Computed values

When ordered GaP0.25As0.75 in Amm2 (+3.6% strain applied along the [100] axis) is calculated with SevenNet-l3i5 (machine-learned potential), the cell volume per atom is 23.3 Å³/atom. We ran SevenNet-0 (machine-learned potential) on MgZn3S2Se2 in P3m1 (+3% uniaxial strain along [1-100]) and found that its cell volume per atom is 23.0 Å³/atom.